Simulation summary

| Formula | Space group | Case | Theory | Remark | Result |
|---|---|---|---|---|---|
| Ta | Im-3m | strained along the (110) plane normal, no lateral cell relaxation | DFT-r2SCAN | past the first instability in r2SCAN | distance between the Ta-Ta neighbours that the load stretches most (at 27% tensile strain) 3.395 Å; distance between the Ta-Ta neighbours that the load stretches most (at 30% tensile strain) 3.456 Å; distance between the Ta-Ta neighbours that the load stretches most (at 33% tensile strain) 3.518 Å; distance between the Ta-Ta neighbours that the load stretches most (at 36% tensile strain) 3.580 Å; distance between the Ta-Ta neighbours that the load stretches most (at 39% tensile strain) 3.642 Å |
| one Sr atom on free-standing graphene with a single C vacancy | - | where it lands | r2SCAN+rVV10 | this method missed its lab check | distance from the sheet's mid-plane 2.18 Å |
| Hf2PdH2 | I4/mmm | geometry optimized at the r²SCAN level | r2SCAN + spin-orbit coupling | - | ballistic conductance per area (across the (001) plane) 0.801 ×10¹⁵ S/m²; ballistic conductance per area (across the (100) plane) 0.833 ×10¹⁵ S/m²; ballistic conductance per area (across the (110) plane) 0.806 ×10¹⁵ S/m²; ballistic conductance per area (across the (101) plane) 0.842 ×10¹⁵ S/m²; ballistic conductance per area (across the (111) plane) 0.819 ×10¹⁵ S/m² |
| non-crystalline In–Ga–Zn oxide with [In]:[Ga]:[Zn] = 3:1:1 | - | In atom (bonded to 5 O at 2.09 to 2.36 Å), undefected host, quenched structure no. 4 | HSE06 on r2SCAN geometries | such values missed their lab check, which had only other elements; a learned potential made the glass | quadrupole coupling C_Q of ¹¹⁵In 131 MHz |
| TiCl4 on the bare molybdenum (110) surface | - | molecular adsorption, coverage 0.89 nm⁻² | vdW-DF2 | the same calculation in r2SCAN+rVV10 missed its lab check; partly dissociated, with a bond stretched by over 18%; at best metastable, as a reacted form is lower in r2SCAN+rVV10 | adsorption energy (negative if bound) -2.34 eV |
| hydroxylated wurtzite ZnO(0001) with 5.6 bridging OH per nm², after replacing 1.8 OH per nm² by Cl | - | reaction OH(surface) + HCl(g) → Cl(surface) + H2O(g), 1.08 nm² slab cell | RPBE//r2SCAN+rVV10 | not checked against measurements; a rebuilt layer, which a real surface needn't reach; the polar slab has an unscreened field | mean reaction energy (from zero up to this coverage) -1.08 eV; mean reaction energy (from 0.9 per nm² up to this coverage) -1.04 eV |
| bare tungsten(110) | - | reaction Hf(NMe2)4 → C8H23HfN4* + H* (by C-H scission; Hf(NMe2)4 = tetrakis(dimethylamido)hafnium) at a full inhibitor layer of methanesulfonic acid (bound by MeSO3H → CH3SO3* + ½ H2; 6.1 per nm²), less one molecule per cell,, in-plane cell area 1.48 nm², pressure of the gas 10 Pa | transition-state theory on rev-vdW-DF2//r2SCAN+rVV10 | not checked against measurements; a lower path may exist; an unconfirmed saddle; its electronic state is in doubt; the inhibitors move aside, over an unknown barrier; with estimated vibrations | Arrhenius activation energy of the reaction from the adsorbed state (250 °C) 1.61 eV; log10 of the rate constant of the reaction from the adsorbed state in s⁻¹ (250 °C) -7.0 |
| InP | - | Au at the In position, 1×10^20 uncharged defects per cm³, each with 2 unpaired electrons | r2SCAN + T-matrix and Boltzmann transport | this method missed its lab check; leaves out scattering by the defect's spin or reorientation; sensitive to a small gap between the defect's levels | reduction of the lattice thermal conductivity at 300 K 80 %; added thermal resistivity at 300 K 63 m K/kW |
| beryllium–argon neutral-atom pair in isolation | - | zero of energy at infinitely separated atoms, lowest electronic state obtained | scalar-relativistic PBE0 | not checked against measurements | interaction energy (0.3 Å apart) 808.4 eV; interaction energy (0.35 Å apart) 567.5 eV; interaction energy (0.4 Å apart) 408.8 eV; interaction energy (0.45 Å apart) 302.6 eV; interaction energy (0.5 Å apart) 230.5 eV; interaction energy (0.6 Å apart) 145.2 eV |
| gaseous BCl2(OtBu) | - | name: (tert-butoxy)dichloroborane | r2SCAN-D4//ωB97X-D3(BJ) | not checked against measurements; the ion is at best metastable; a dipole-bound anion wouldn't show in this basis | adiabatic electron affinity -0.10 eV |
| bare copper(111) | - | reaction HfCp(NMe2)3 → C11H22HfN3* + H* (by C-H scission; HfCp(NMe2)3 = (cyclopentadienyl)tris(dimethylamido)hafnium) at a full inhibitor layer of butylamine (bound by BuNH2 → C4H10N* + ½ H2; 6.1 per nm²), less one molecule per cell,, in-plane cell area 1.48 nm² | rev-vdW-DF2//r2SCAN+rVV10 | not checked against measurements; a higher saddle may lie on the way; a surface atom is drawn up, over an unknown barrier; an unconfirmed saddle | transition-state energy (relative to the separated reactants) 1.98 eV; activation barrier (from the adsorbed state) 2.47 eV; shift of the transition-state energy by the inhibitor (inhibited less uninhibited surface, each at its best site) 2.32 eV |
| one excess Sb atom in organosilicate low-k dielectric (SiCOH) with 1/4 of bridges as CH2 | - | ensemble mean over amorphous models, lowest-energy site in each | PBEsol on r2SCAN geometries | not checked against measurements; the glass is a bond-switching model | transition level above valence band (+1/0) 1.83 eV; transition level above valence band (0/-1) 3.63 eV |
| alpha-Al2O3 | R-3c | Br on O's site, net spin 1 μB at charge +2 and 0 μB at charge +1, in a metastable form at charge +2 | HSE06 + one-dimensional multiphonon theory | one charge is never the lowest (negative U); such values missed their lab check badly, and real capture can be far faster | direct multiphonon capture cross-section at 300 K (hole capture at charge +1) 4.8e-20 cm²; direct multiphonon capture cross-section at 150 K (hole capture at charge +1) 3.9e-22 cm²; direct multiphonon capture cross-section at 450 K (hole capture at charge +1) 5.2e-19 cm²; direct multiphonon capture coefficient at 300 K (hole capture at charge +1) 3.8e-13 cm³/s; activation energy of the capture cross-section near 300 K (hole capture at charge +1) 0.17 eV |
| NH3 adsorbed on Hf/N-terminated HfN(100) | - | slab cell with a surface area of 1.03 nm² | harmonic free energies on rev-vdW-DF2 | not checked against measurements; rough, and ignores reactions | equilibrium coverage (200 °C, under 10 Pa of NH3) 0.0 per nm²; equilibrium coverage (300 °C, under 10 Pa of NH3) 0.0 per nm²; equilibrium coverage (400 °C, under 10 Pa of NH3) 0.0 per nm² |
| the aqueous cleavage of the Si-Cl bond of SiH(SiH3)2-Cl (a cluster model of silicon after a halogen's etch) by HF2⁻ | - | 3 further explicit waters, etchant at 1 mol/L, associative path | DLPNO-CCSD(T)/CBS//B3LYP-D4 plus ωB97M-V/SMD solvation | this method missed its lab check; the change with temperature is unreliable; rough, as its top isn't a saddle | log10 of the Eyring rate per bond in s⁻¹ (80 °C, 1 mol/L of etchant) 6.8 |
| the gas-phase ion-pair formation e⁻ + W(OH)2 → W(OH)⁺ + OH⁻ + e⁻ | - | - | CCSD(T)//ωB97X-D3(BJ) | not checked against measurements; a ground state's spin is unsure | thermochemical threshold energy at 0 K 11.00 eV |
| a Si dangling bond (backed by three O) with P in place of the Si near the interface of SiO2 on Si(001) | - | 3.1 Å into the amorphous SiO2 from interface 1 | DFT-HSE06 | one site in one model; not checked against measurements | passivation reaction energy (negative if exothermic) exchanging atoms with black P and Si (Fermi level at mid-gap of Si) 0.65 eV |
| the gas-phase dissociation ZrH2Cl2⁻ → ZrH2Cl⁻ + Cl | - | - | ωB97M-V//ωB97X-D3(BJ) | not checked against measurements; a ground state's spin is unsure | dissociation energy at 0 K 5.58 eV |
| wurtzite ZnO with Mg on 66.7% of the cation sites | - | (0001) film at -1% biaxial strain, one quasi-random Mg32Zn16O48 cell | DFT-PBEsol | not checked against measurements | longitudinal sound speed along c at open circuit 7.43 km/s |
| P42/nmc-phase ZrO2 whose cation sites are 12.5% Sc and whose O sites are 3.12% vacant, the vacancies compensating the dopant | - | fully relaxed, single Zr28Sc4O62 SQS | r2SCAN+rVV10 | this method missed its lab check; the polar phase is strongly distorted | energy relative to the polar Pca21 phase -13.8 meV per formula unit |
| aqueous cleavage of the Al-O bond of Al(OH)2(H2O)-OSi(OH)3 (a cluster model of a silicate of Al) by HF2⁻ with NH4⁺ | - | reactants plus 3 explicit H2O, preformed etchant complex conc. 1 M, incoming group attaches to the metal first | LC-ωPBE-D3(BJ)/SMD//B3LYP-D4 | this method missed its lab check; includes the metal's uptake of water; the metal may hold too few waters; forms with a further bridge, which can be much lower, were left out | Gibbs energy of the reactant complex relative to the separated reactants (25 °C) -21.0 kJ/mol; Gibbs energy of the first transition state relative to the separated reactants (Al-F forms and H transfer, 25 °C) 3.1 kJ/mol; Gibbs energy of the first intermediate relative to the separated reactants (with the bond whole and a new group other than water on the metal, 25 °C) -46.5 kJ/mol; Gibbs energy of the second transition state relative to the separated reactants (Al-F forms, 25 °C) -23.8 kJ/mol; Gibbs energy of the second intermediate relative to the separated reactants (with the bond whole and a new group other than water on the metal, 25 °C) -80.6 kJ/mol; Gibbs energy of the third transition state relative to the separated reactants (H transfer, 25 °C) -25.8 kJ/mol |
| antipolar Pbca phase of ZrO2 with Dy substituted on 18.8% of the cation sites and 4.69% of the O sites vacant for charge compensation | - | fully relaxed, single Zr26Dy6O61 SQS | HSE06 on r2SCAN+rVV10 geometries | not checked against measurements; the antipolar phase is strongly distorted; a more distorted form of the stress-free antipolar phase is lower; 4f levels left out | computed band gap (counting any defect levels) 5.0 eV |
| rutile (TiO2) | - | Na at the Ti position | DFT-HSE06 | - | highest stable charge 1 e; lowest stable charge -3 e |
| WSi2 | I4/mmm | randomly distributed Si vacancies, 9% of Si sites, equivalent to 5.8 per 100 total lattice sites | LDA on PBEsol geometries | - | density of states at the Fermi level 0.40 states/(eV atom) |
| clean Si0.75Ge0.25(001)-2×1, strained to the lattice of Si (−1.0%) | - | reaction P (adatom) + Si (top layer) → P (top layer) + Si (adatom) (an adatom's exchange into the top layer), 2.36 nm² cell | rev-vdW-DF2//r2SCAN+rVV10 | not checked against measurements; one random arrangement of the alloy | reaction energy 0.08 eV; reaction energy (to the product, at the best site found) 0.06 eV |
| interstitial H in a non-crystalline In-Ga-Zn mixed oxide (In:Ga:Zn = 5:1:3 by moles of metal) | - | realization no. 6 of the 168-atom cell | HSE06 (relaxed in HSE06) | a learned potential made the glass; the activation energy is too high, to judge by measurements | long-range migration barrier from the deepest site (charge +1) 1.52 eV |
| gaseous 1-isopropylcyclopentadiene (iPrCpH) | - | C atom (bonded to H and 2 C; C-C 1.35 to 1.46 Å; the higher in binding energy of 2 such), isolated molecule | RPBE ΔSCF on r2SCAN+rVV10 geometries | - | core-level C 1s binding energy (from the vacuum level, calibrated to one measured line) 289.97 eV; core-level C 1s binding-energy shift (relative to C bonded to 4 H in gaseous CH4) -0.87 eV |
| amorphous SiO2 with 4.1 OH per nm² | - | reaction O-H* + Mo(PhEt)2 → O-Mo(PhEt)(PhEt·H)* (Mo(PhEt)2 = bis(ethylbenzene)molybdenum) at a full inhibitor layer of trimethoxy(propyl)silane (bound by Si(nPr)(OMe)3 + H* → SiC5H13O2* + CH4O; 2.8 per nm²), less one molecule per cell,, 1.45 nm² cell, gas at 10 Pa | transition-state theory on rev-vdW-DF2//r2SCAN+rVV10 | not checked against measurements; a spectator ligand has slipped on or left its metal; an unconfirmed saddle; one patch of a glass that a learned potential made; the product can fall back, so it assumes a further step that takes 1 s; the slab has a lower form; with estimated vibrations | log10 of the net rate per site in s⁻¹, ignoring competing reactions (150 °C) -22.1; log10 of the net rate per site in s⁻¹, ignoring competing reactions (250 °C) -20.9; log10 of the net rate per site in s⁻¹, ignoring competing reactions (350 °C) -20.1 |
| wurtzite-type GaN with scandium substituted on 50% of the cation sites | - | (0001) thin film under 0% biaxial strain, one quasirandom Ga24Sc24N48 supercell, monodomain state | DFT (LDA) | not checked against measurements | piezoelectric constant e33 3.08 C/m²; piezoelectric constant e31 -0.67 C/m²; piezoelectric constant e15 -0.21 C/m²; piezoelectric constant e31,f of a clamped film -3.72 C/m² |
| clean Si0.25Ge0.75(001)-2×1 | - | reaction SiH4(g) → SiH3* + H* (dissociative adsorption) at the two atoms of one dimer (bare Si and bare Si), 2.51 nm² cell | rev-vdW-DF2//r2SCAN+rVV10 | r2SCAN+rVV10 missed its lab check on barriers; one random arrangement of the alloy | activation barrier (from the adsorbed state) 0.31 eV; transition-state energy (relative to the separated reactants) 0.04 eV; reverse barrier 1.96 eV; overall barrier (largest rise from any state to a later one) 0.31 eV |
| wurtzite ZnO with Mg on 66.7% of the cation sites | - | stress-free, one quasi-random Mg32Zn16O48 cell, single domain | r2SCAN+rVV10 | not checked against measurements | elastic constant C11 206 GPa; elastic constant C12 115 GPa; elastic constant C13 104 GPa; elastic constant C33 164 GPa; elastic constant C44 51 GPa |
| rutile SnO2 | - | Nb at the Sn position, charge state +1, free-carrier scattering neglected, defect concentration 1 × 10²⁰ cm⁻³, T = 300 K, RTA | PBEsol (partly with r2SCAN force constants) + T-matrix and Boltzmann transport | the same calculation in r2SCAN missed its lab check on dopants that give free carriers; the defect's scattering is probably a little low; the change in the bonds probably reaches beyond the atoms calculated | phonon frequency (below which 50% of the heat is carried) 2.9 THz; phonon mean free path (below which 50% of the heat is carried) 64 nm |